Formula; Symmetry; Case; Method; Energy difference ΔE with respect to the unstrained lattice [meV atom⁻¹]; Average in-plane stress (tensile positive) [GPa]
ordered Ta0.5Nb0.5N; P-6m2, hexagonal; biaxial ε∥ = +3%, (11-20) plane; PET-MAD-S 1.6 (machine-learned potential); 30.17; 14.94